{"formula": "HfRuSi (hafnium ruthenium silicide)", "sg": "Pnma", "case": "(100) facet, 6.4 Å film", "xc": "PBEsol", "density of states within about 0.2 eV of the Fermi energy [states/eV per atom]": 0.987}
{"formula": "Ca-Pb compound Ca5Pb3", "sg": "P63/mcm", "case": "(10-11) facet, 7.8 Å film", "xc": "PBEsol", "density of states within about 0.2 eV of the Fermi energy [states/eV per atom]": 0.715}
{"formula": "CuGe2As3(010)", "sg": "Imm2", "case": "17.7 Å film", "xc": "r2SCAN", "density of states within about 0.2 eV of the Fermi energy [states/eV per atom]": 0.160}
{"formula": "Cu-Al compound Cu2Al5", "case": "(101) surface slab, about 8 Å thick, with Pt for the outermost Cu", "xc": "HSE06", "density of states within about 0.2 eV of the Fermi energy [states/eV per atom]": 0.313}
{"formula": "PtNi2", "case": "(010) film, about 11 Å thick, with Fe for the outermost Ni", "xc": "PBEsol", "density of states within about 0.2 eV of the Fermi energy [states/eV per atom]": 1.289, "spin polarization ratio near the Fermi energy [%]": -61.36, "max. atomic spin moment ms [μB]": 3.136}
{"formula": "Zr3O", "sg": "R-3c", "xc": "optPBE-vdW", "density of states within about 0.2 eV of the Fermi energy [states/eV per atom]": 0.453}
{"formula": "PtPdTeSe3", "sg": "Pc", "case": "(010) surface, 12.0 Å film", "xc": "rev-vdW-DF2", "density of states within about 0.2 eV of the Fermi energy [states/eV per atom]": 0.357}
{"formula": "Ta3Mo3C4 (tantalum molybdenum carbide)", "sg": "P4mm", "case": "(110) facet, 4.4 Å film", "xc": "r²SCAN+SOC", "density of states within about 0.2 eV of the Fermi energy [states/eV per atom]": 0.365}
{"formula": "La2ScGe2 (lanthanum scandium germanide)", "sg": "P4/mbm", "case": "(100) facet, 14.9 Å film", "xc": "PBEsol", "density of states within about 0.2 eV of the Fermi energy [states/eV per atom]": 0.929}
{"formula": "Sc3Ta2NbC6 (scandium tantalum niobium carbide)", "case": "(010) surface slab, about 14 Å thick ({11-20} on the underlying hexagonal axes), with Hf for the outermost Sc", "xc": "HISS", "density of states within about 0.2 eV of the Fermi energy [states/eV per atom]": 0.165}
{"formula": "GeSbTe3", "sg": "R3m", "case": "2D sheet, 2 layers", "xc": "r2SCAN", "remark": "doubtful", "density of states within about 0.2 eV of the Fermi energy [states/eV per atom]": 0.442}
{"formula": "Ti-Al compound Ti2Al3", "sg": "I4/mmm", "case": "(100) facet, 4.2 Å film", "xc": "HSE06", "density of states within about 0.2 eV of the Fermi energy [states/eV per atom]": 0.677}
{"formula": "Ca-La compound CaLa5", "sg": "P4/mmm", "case": "(110) facet, 5.1 Å film", "xc": "HSEsol", "density of states within about 0.2 eV of the Fermi energy [states/eV per atom]": 1.168}
{"formula": "Sc2RuCo", "sg": "P4/mmm", "case": "(110) surface, 8.8 Å film", "xc": "r2SCAN", "density of states within about 0.2 eV of the Fermi energy [states/eV per atom]": 0.924}
{"formula": "Pd-Au-Ag compound Pd6Au2Ag", "sg": "C2/m", "case": "(001) facet, 7.9 Å film", "xc": "HSE12s", "density of states within about 0.2 eV of the Fermi energy [states/eV per atom]": 0.644}
{"formula": "Zr6PdTe2 (zirconium palladium telluride)", "sg": "P-62m", "case": "(10-10) facet, 20.0 Å film", "xc": "r2SCAN", "density of states within about 0.2 eV of the Fermi energy [states/eV per atom]": 0.853}
{"formula": "Mg-Pt-In compound MgPt2In", "case": "(100) surface slab, about 8 Å thick ({110} on the underlying tetragonal axes)", "xc": "r2SCAN", "remark": "doubtful", "density of states within about 0.2 eV of the Fermi energy [states/eV per atom]": 0.399}
{"formula": "Co-Pt-Ni-Al compound Co2PtNiAl2", "sg": "P4mm", "case": "(110) facet, 3.9 Å film", "xc": "PBEsol+SOC", "density of states within about 0.2 eV of the Fermi energy [states/eV per atom]": 1.202, "max. atomic spin moment ms [μB]": 1.437, "largest single-atom μ_orb (magnitude) [μB]": 0.110}
{"formula": "Ru-Cu-Ga compound RuCuGa2", "sg": "P4/mmm", "case": "(110) facet, 6.6 Å film", "xc": "LDA (VWN)", "density of states within about 0.2 eV of the Fermi energy [states/eV per atom]": 0.434}
{"formula": "Ba-Hg compound BaHg2", "sg": "Imma", "case": "(110) facet, 8.6 Å film", "xc": "PBEsol", "density of states within about 0.2 eV of the Fermi energy [states/eV per atom]": 0.877}
{"formula": "La2GaAl2Ge", "sg": "P-6m2", "case": "(11-20) surface, 6.5 Å film", "xc": "optB88-vdW", "density of states within about 0.2 eV of the Fermi energy [states/eV per atom]": 0.909}
{"formula": "Mg-Zr-Pd-Cu compound MgZrPdCu", "sg": "F-43m", "case": "(110) facet, 13.6 Å film", "xc": "HSE06", "density of states within about 0.2 eV of the Fermi energy [states/eV per atom]": 0.616}
{"formula": "Ti2IrGe2 (titanium iridium germanide)", "sg": "C2/m", "xc": "HISS", "density of states within about 0.2 eV of the Fermi energy [states/eV per atom]": 0.365}
{"formula": "BaCa4Zn", "sg": "P4/mmm", "case": "(110) surface, 10.8 Å film", "xc": "MGGAC", "remark": "doubtful", "density of states within about 0.2 eV of the Fermi energy [states/eV per atom]": 1.037}